DFT results

Calculations on the dissociative attachment process e + TaCl$_{2}$Br$_{3}$ → Cl⁻ + TaClBr$_{3}$ in the gas phase with PBE0-D3(BJ)//ωB97X-D3(BJ) (remark: not checked against measurements) yield a thermochemical threshold energy at 0 K of 0.04 eV.

With B2GP-PLYP-D3(BJ)//ωB97X-D3(BJ), we obtain for the gas-phase dissociative ionization e⁻ + AlHEt2 → AlEt2 + H⁺ + 2 e⁻ (remark: not checked against measurements) a thermochemical threshold energy at 0 K of 17.09 eV.

Calculations on the gas-phase dissociative ionization e⁻ + Rh(C5Me5)(CO)2 → Rh(CO)2⁺ + C5Me5 + 2 e⁻ with ωB97M-V//ωB97X-D3(BJ) (remark: not checked against measurements; a ground state's spin is unsure) yield a thermochemical threshold energy at 0 K of 11.32 eV.

With r2SCAN-D4//ωB97X-D3(BJ), we obtain for the formation of the BHF⁺/F⁻ ion pair in electron collisions with free BHF$_{2}$ molecules (remark: not checked against measurements) a thermochemical threshold energy at 0 K of 12.12 eV.